First-principles data

1. free-standing monolayer 1H-MoS2 at 4% biaxial tension with two S vacancies, one in each face and as close as possible, plus one adsorbed Ta atom: RPBE on r2SCAN+rVV10 geometries (remark: the same calculation in r2SCAN+rVV10 missed its lab check) −ΔE_ads at the most stable site, relative to the free atom 6.30 eV, relative energy of the permeation transition state (reference: isolated atom) -4.34 eV, lowest-energy-site energy with respect to an adatom on the pristine monolayer -3.48 eV, transition-state energy for passing through the sheet, relative to an adatom on the pristine sheet -1.52 eV
2. Re adatom on free-standing single-layer hexagonal BN with an SW defect: rev-vdW-DF2 on r2SCAN+rVV10 geometries (remark: the same calculation in r2SCAN+rVV10 missed its lab check; a site away from the opening is lower) −ΔE_ads at the most stable site, relative to the free atom 2.88 eV, lowest-energy-site energy with respect to an adatom on the pristine monolayer -2.70 eV
3. one Nb atom on free-standing monolayer 1H-MoTe2 with one Te vacancy in the upper face: rev-vdW-DF2 on r2SCAN+rVV10 geometries (remark: the same calculation in r2SCAN+rVV10 missed its lab check) −ΔE_ads at the most stable site, relative to the free atom 6.50 eV, lowest-energy-site energy with respect to an adatom on the pristine monolayer -4.10 eV
4. Al [Fm-3m], pair of N atoms occupying interstitial sites, 108-site cell, pair separation 3.20 Å, no common host neighbours, 4 Al neighbours per N: RPBE on rescaled r2SCAN geometries (remark: not checked against measurements; the interaction reaches far, so further shells and periodic images may matter) binding energy Eb (positive values indicate an attractive interaction) 0.122 eV
5. free-standing monolayer 1H-MoS2 at 4% biaxial tension with two S vacancies, one in each face and as close as possible, plus one adsorbed Pt atom: rev-vdW-DF2 on r2SCAN+rVV10 geometries (remark: the same calculation in r2SCAN+rVV10 missed its lab check) −ΔE_ads at the most stable site, relative to the free atom 5.89 eV, lowest-energy-site energy with respect to an adatom on the pristine monolayer -2.53 eV
6. one Cr atom on free-standing pristine graphene, at 2% biaxial tension: HSE06+rVV10 on r2SCAN+rVV10 geometries (remark: the same calculation in r2SCAN+rVV10 missed its lab check) −ΔE_ads at the most stable site, relative to the free atom 0.33 eV, relative energy of the permeation transition state (reference: isolated atom) 8.00 eV
7. 1T-PtS2 monolayer, free-standing, with one top-side S point vacancy and one Zn atom: r2SCAN+rVV10 (remark: this method missed its lab check) −ΔE_ads at the most stable site, relative to the free atom 1.61 eV, relative energy of the permeation transition state (reference: isolated atom) 0.27 eV, lowest-energy-site energy with respect to bulk zinc 0.07 eV, ETS for penetration vs. bulk Zn 1.95 eV
8. Mo [Im-3m], substitutional Cl-Cl pair on Mo sites, supercell with 108 lattice sites: r²SCAN (remark: this method missed its lab check on indium's pairs in Cu and Ag; the two sharing one site, which wasn't tried, may be lower) binding energy (most stable structure identified, positive for attraction and negative for repulsion) 1.095 eV
9. Ru [P63/mmc], Mo-F pair (Mo on Ru's site and F off-centre on a vacant Ru site), 96-site supercell, 3.20 Å apart, on lattice sites 2.65 Å apart, sharing no host neighbours, F beside 3 Ru: r²SCAN (remark: this method missed its lab check on indium's pairs in Cu and Ag; may include binding to the vacancy beside F; the interaction reaches far, so further shells and periodic images may matter) binding energy Eb (positive values indicate an attractive interaction) 0.011 eV
10. Cu [Fm-3m], Zr_Cu–Cl_Cu defect pair, 108 sites, pair separation 4.00 Å, site-to-site distance 3.57 Å, zero shared host neighbours: PBEsol on rescaled r2SCAN geometries (remark: the same calculation in r2SCAN missed its lab check on indium's pairs in Cu and Ag) binding energy Eb (positive values indicate an attractive interaction) -0.165 eV
11. one Si atom on free-standing graphene with a six-atom hole (one ring) whose 6 rim atoms each carry one F: rev-vdW-DF2 on r2SCAN+rVV10 geometries (remark: barely checked against measurements; a lower state that displaces an atom of the sheet isn't counted) energy required to remove the atom from its most stable site to the free-atom state 1.58 eV, change in adsorption energy from the pristine sheet to the deepest site, negative if more strongly bound -0.90 eV
12. single N atom on suspended single-layer h-BN containing a double vacancy: r2SCAN+rVV10 (remark: barely checked against measurements) energy required to remove the atom from its most stable site to the free-atom state 6.80 eV, adsorption energy referenced to ½ N2, at the deepest site -2.03 eV, change in adsorption energy from the pristine sheet to the deepest site, negative if more strongly bound -6.62 eV
13. Ag [Fm-3m], In_Ag–Mn_Ag defect pair, 108-site supercell, pair separation 4.11 Å, lattice-site separation 4.11 Å, 4 common host neighbors: RPBE on rescaled r2SCAN geometries (remark: the same calculation in r2SCAN missed its lab check on indium's pairs in Cu and Ag) binding energy Eb (positive values indicate an attractive interaction) 0.006 eV
14. Ir [Fm-3m], substitutional-interstitial Mn-H pair (Mn on the Ir site), 108-site supercell, pair separation 3.28 Å, 3 common host neighbors, H coordinated by 6 Ir: r²SCAN (remark: not checked against measurements) binding energy Eb (positive values indicate an attractive interaction) 0.050 eV
15. W [Im-3m], C-O interstitial pair, supercell of 108 sites, pair distance 2.95 Å, 1 shared host neighbour, C with 6 and O with 4 neighbouring W: RPBE on rescaled r2SCAN geometries (remark: not checked against measurements; the interaction reaches far, so further shells and periodic images may matter) binding energy Eb (positive values indicate an attractive interaction) 0.392 eV